HSE06 run on diamond-cubic Ge (Fd-3m), N on Ge's site next to Si on Ge's site, in its lowest form at each charge (remark: a charge isn't stable at this strain) finished: hydrostatic strain-induced shift in formation energy for charge state q = +1 at ΔV/V = +1.5%, with EF at the valence band maximum = 195 meV, change in defect formation energy at -2% biaxial strain in the (001) plane, most favorable orientation, charge state +1, Fermi level at the VBM = -278 meV, change in defect formation energy at +2% biaxial strain in the (001) plane, most favorable orientation, charge state +1, Fermi level at the VBM = 496 meV, formation energy at -1% strain under [110] uniaxial stress relative to the unstrained crystal, charge state +1, energetically most favourable orientation, Fermi level at the valence band maximum = -27 meV, formation energy at +1% strain under [110] uniaxial stress relative to the unstrained crystal, charge state +1, energetically most favourable orientation, Fermi level at the valence band maximum = 119 meV